{"compound": "near-interfacial V_O defect with one N atom added, a-SiO2 on a-InGaZnO4, model #2", "system": "6.6 Å from interface 1 on the amorphous InGaZnO4 side", "method": "TASK", "remark": "one site in one model; the glass itself may hold the carrier; the passivant doesn't stay bonded at the defect; the defect moves or rebonds away from this site; includes a wider rearrangement of the stack; an unsure charge correction; the same calculation in HSE06 missed its lab check", "Et − Ev (+5/+4), a-InGaZnO4 [eV]": 0.02}